| formula | symmetry | case | method | result |
|---|---|---|---|---|
| SnGe | P63mc | - | PET-OMat-S (machine-learned potential) | V/N 30.1 Å^3/atom |
| WSnTe4(110) surface | No. 74 | t_film = 8.4 Å | r²SCAN | calculated band gap 0.00 eV |